LDA predicts that a S_N center in a sheet of BN (1 in 16) (remark: doubtful) has an E_vac − E_CBM of 2.9 eV.
r2SCAN+rVV10 gives monoclinic WSTe (Pm) a DOS within ~0.4 eV of E_F of 0.256 states/eV per atom.
r2SCAN gives ZrTa2C3 (P-3m1) a lattice parameter a of 3.212 angstrom and a c lattice constant of 15.75 angstrom.
PBE predicts that the (100) surface of orthorhombic ScVSi2 (Pmn21) (5.4 Å film) has a workfunction of 3.8 eV.
PET-OMat-S (machine-learned potential) predicts that KFe2As2 (I4/mmm) has an average volume per atom of 20 Å³ per atom.
LDA predicts that K2AgTaS4 (Fddd) (remark: doubtful: it includes the strain energy of another functional's geometry) has an E_f of -1.1 eV atom⁻¹.
RPBE gives a Li_i^{0} center in orthorhombic Ba3AlAs3 (Cmce) (28-atom cell, from the pure elements) (remark: doubtful: it includes the strain energy of another functional's geometry) a formation enthalpy of 0.6 eV.
PBEsol predicts that tetragonal MgZnSi2As4 (I-4) (remark: doubtful) has a total (electronic + ionic) dielectric constant of 14.
revTPSS predicts that a V_Sn^{0} center in cubic Fe3Sn (Fm-3m) (32-atom cell) has a DOS within ~0.4 eV of E_F of 0.672 states/eV per atom, an electron spin polarization in an energy window around E_F of -26.70 %, a M_tot per cell of 56.26 μ_B and a maximum spin magnetic moment on a single atom of 2.688 μ_B.
HSE06@PBE predicts that the (100) surface of GeSiO4 (Pmn21) (5.6 Å film) has an E_vac − E_VBM of 9.5 eV.
WC predicts that the (11-20) surface of MgCdSe2 (R3m) (8.5 Å film) has an E_vac − E_CBM of 4.1 eV.
PBEsol predicts that the (11-20) surface of trigonal CoAl2 (P-3m1) (6.9 Å film) has a workfunction of 4.2 eV.
rVV10 predicts that a Ta_Nb center (next to 4 S and 2 Se) in orthorhombic NbWSSe3 (Pmm2) (1 in 4) has a DOS within ~0.4 eV of E_F of 0.435 states/eV per atom.
vdW-DF-cx gives vacancy-ordered double perovskite Rb2WCl6 (Fm-3m) (remark: doubtful: the average over energy may be far from the value at the Fermi level itself, and can even change the other way) a DOS within ~0.4 eV of E_F of 0.774 states/eV per atom.
TPSS gives a Sn_Ti center in TiN (1 in 16) (remark: doubtful: it includes the strain energy of another functional's geometry) an energy of substitution of 6.4 eV.
PBEsol gives P substituting for Se (next to 3 Bi and 3 Sb) in a sheet of GeBiSbSe4 (1 in 16) (remark: doubtful) a workfunction of 5.5 eV.
PBEsol gives the (100) surface of tetragonal NbNiAl2 (I-4m2) (7.6 Å film) a workfunction of 4.1 eV.
PBE+D3(BJ) gives a two-dimensional (2D) nanosheet of trigonal ZrSeTe (P3m1) (2 layers) a cleaving energy of 0.5 J/m2.
PBE gives the (010) surface of monoclinic Ge2SiC3 (Cm) (4.8 Å film) a mean distance to the closest neighbouring atom of 1.707 angstrom, a slab thickness d between the centres of the outermost atoms of 3.881 angstrom and a separation of the closest pair of atoms of 1.320 angstrom.
r2SCAN predicts that orthorhombic SnSi3 (Fmm2) has an incompressibility of 72 GPa.
PBEsol predicts that the (11-20) surface of AgAl (R-3m) (7.3 Å film) has a surface energy of 1.0 J/m2.
PBE predicts that the (11-20) surface of rhombohedral ZnHgTe2 (R3m) (9.0 Å film) has an E_vac − E_CBM of 4.1 eV.
RPBE gives a V_P^{0} center (site 1 of 3) in tetragonal Li3AgBe4P4 (I4mm) (24-atom cell) a M_tot per cell of 0.925 μ_B and a maximum spin magnetic moment on a single atom of 0.100 μ_B.
r2SCAN+SOC gives the (11-20) surface of hexagonal TaNbN2 (P-6m2) (4.4 Å film) a workfunction of 4.2 eV.
PBEsol gives orthorhombic Rh2CoNiTi2Al2 (Cmmm) a ρ of 7.496 g/cm3, a mean distance to the closest neighbouring atom of 2.551 angstrom, a lattice parameter a of 8.408 angstrom, a b-axis length of 8.461 angstrom, a c lattice constant of 2.947 angstrom and a mean nearest-neighbour (NN) distance of aluminum for a coordination number of 8 of 2.572 angstrom.
PBE predicts that Ti2ZrRuO8 (Immm) has a magnetic moment per atom of 0.2 μB/atom.
PBEsol gives the (100) surface of rutile MgF2 (P42/mnm) (4.6 Å film) an E_vac − E_CBM of 3.0 eV.
PBEsol predicts that the (11-20) surface of trigonal In2GaAs2Sb (P3m1) (4.3 Å film) has an E_vac − E_VBM of 5.1 eV.
HSE06@PBE predicts that monoclinic Mo2Te3S (Cm) has a calculated E_gap of 1.0 eV.
PBE predicts that a C_N^{0} center (site 1 of 6) in monoclinic Hf6ZrTiC2N6 (Pm) (32-atom cell) has a DOS within ~0.4 eV of E_F of 0.300 states/eV per atom.
optB88-vdW gives a Si_As center in tetragonal BaCu2PAs (I4mm) (1 in 5) a DOS within ~0.4 eV of E_F of 0.388 states/eV per atom.
EAM (force field) predicts that orthorhombic Co4Ni2PtCu5 (Pmm2) has a G_H of 60.12 GPa, an isotropic Young's modulus in the Voigt–Reuss–Hill (VRH) scheme of 159.8 GPa, a max. Γ phonon freq. (computed cell) of 298.4 cm⁻¹, an enthalpy of mixing ΔH_mix from the Pmm2 end members Co4Ni3Cu5 and Co4Pt3Cu5 of -7.597 meV per atom, a ν_VRH of 0.329 and a polycrystalline longitudinal sound velocity of 4.757 km/s.